First-principles data

## EuMg2H6 (P4/mmm, tetragonal)
r²SCAN+U results
spin wave stiffness: 2.9 meV Å²
exchange stiffness: 0.07 pJ/m